First-principles data

PBEsol+DMFT run on HgMn6S7 in I-4m2 finished: computed band gap = 1.56 eV
r²SCAN+rVV10 run on Pt2Se10Sn2Ti in P3m1 finished: lattice parameter a = 3.742 Å, length of lattice vector c = 29.05 Å, crystal density = 6.905 g/cc, average distance from each atom to its closest neighbor = 2.603 Å
HSE06 hybrid DFT run on As2Ga2PSb in Imm2, using the Ga2AlPAs2 cell parameters finished: computed band gap = 0.00 eV
r²SCAN+SOC run on AuW3 in Pm-3n, -1.6% [111] uniaxial strain (remark: doubtful) finished: electronic density of states near the Fermi level (within about 0.2 eV) = 0.632 states/eV per atom, total energy per atom referenced to zero strain = 1.036 meV atom⁻¹
rev-vdW-DF2 run on MoSe6W2 in P-6m2 finished: electron effective mass m* = 0.57 mₑ
DFT (PBEsol) run on Co3IrSb4Ti4 in P-43m finished: median energy of optical excitations = 2.922 eV
DFT (PBEsol) run on GePt4Te5 in R-3m finished: atomic volume = 21.5 Å3/atom
r²SCAN+SOC run on Ti3Mo2Al in P4/mmm, at 4 GPa finished: electronic density of states near the Fermi level (within about 0.2 eV) = 0.951 states/eV per atom
HSE06 hybrid DFT run on TiW5 in C2/m finished: electronic density of states near the Fermi level (within about 0.2 eV) = 0.399 states/eV per atom
r2SCAN meta-GGA run on Ba3CaO10Ti4 in I4/mmm finished: elastic stiffness constant C13 = 72.25 GPa, elastic stiffness constant C33 = 165.5 GPa, elastic stiffness constant C44 = 69.13 GPa, highest spin moment of any atom = 0.215 μB, Poisson's ratio from the Hill-averaged bulk and shear moduli = 0.261, longitudinal wave velocity of the polycrystalline aggregate = 6.646 km s⁻¹
r2SCAN meta-GGA run on C6Ge2Si3Sn in P1 finished: lattice parameter a = 5.599 Å, b = 5.603 Å, length of lattice vector c = 5.702 Å, crystal density = 4.781 g/cc, average distance from each atom to its closest neighbor = 1.796 Å
rVV10 run on C50H48N6Se2 in P-1 finished: lowest ω_opt(Γ) (< 0 if imaginary) = 34.12 cm-1
r2SCAN meta-GGA run on Cu2EuNi in R3m finished: E_form = -0.11 eV atom⁻¹
AM05 run on CaO3Zr in Amm2 finished: computed band gap = 3.62 eV
HSE06 hybrid DFT run on Ge3Si6Sn in Imm2 finished: computed minimum direct band gap = 0.648 eV
PET-OMat-S (machine-learned potential) run on Ni2CoTaO6 in R3 finished: bulk modulus = 181 GPa
HSE12s run on Al5Ni4Ta in P4/mmm finished: computed band gap = 0.00 eV
HSE06 hybrid DFT run on O7PbTi3 in P2_1/m, -3% [010] uniaxial strain finished: computed minimum direct band gap = 3.564 eV
PET-OMAD-S (machine-learned potential) run on Cu2LuSi in Cmcm finished: atomic volume = 15.1 Å3/atom
rVV10 run on C2H4O2SSe in Pc, external pressure of 3 GPa finished: reciprocal of the direction-averaged inverse hole effective mass = 1.273 mₑ
PET-OMat-S (machine-learned potential) run on Ag2Cu4In2Pd in C2/m finished: atomic volume = 15.7 Å3/atom
PBEsol+DMFT run on RuPtNi4 in C2/m finished: largest local d moment surviving at long times in the paramagnet = 0.412 μB, instantaneous d-shell moment (maximum over sites) = 1.596 μB, quasiparticle mass enhancement = 1.619
HSE06 hybrid DFT run on Co3Sc4 in R-3m (remark: without LO-TO splitting) finished: highest Γ-point phonon frequency = 282 cm-1
HSE06 hybrid DFT run on ClCs6FH4 in C2/m finished: crystal density = 3.497 g/cc, average distance from each atom to its closest neighbor = 3.178 Å, lattice parameter a = 23.71 Å, b = 4.565 Å, length of lattice vector c = 7.971 Å, β angle of the conventional unit cell = 109.6 °
DFT (PBEsol) run on Al2LaNi2 in P4/nmm, using the LaPd2Al2 cell parameters finished: computed band gap = 0.00 eV
SevenNet-0 (machine-learned potential) run on Ga4InP3Sb2 in Imm2 finished: atomic volume = 25.0 Å3/atom
r²SCAN+D3(BJ) run on O7P4Se in P-1, external pressure of 2 GPa finished: atomic volume = 13.9 Å3/atom
PBE0 run on O4SiZr in Cmmm finished: computed minimum direct band gap = 3.677 eV
r2SCAN meta-GGA run on CoNiP4W2 in P-3m1, external pressure of 1.5 GPa finished: ΔV/V0 = -0.678 %
r2SCAN meta-GGA run on K3SbO4 in P-43n, -4.5% biaxial strain in the (001) plane (remark: doubtful) finished: reciprocal of the direction-averaged inverse hole effective mass = 4.358 mₑ
HSE06+D3 run on O2Te in P4_2/mbc finished: crystal density = 5.460 g/cc, average distance from each atom to its closest neighbor = 1.861 Å, lattice parameter a = 8.532 Å, length of lattice vector c = 5.334 Å, Te-site bond length averaged over the 3 nearest neighbours = 1.893 Å [measured: O2Te (paratellurite, P41212): density = 6.043 g/cm³ (from unit cell)]
G0W0+BSE run on F8HfSn2 in C2/m, +1.5% (001) biaxial strain finished: exciton binding energy (lowest direct state) = 1.184 eV, n(589 nm) with excitonic effects = 1.730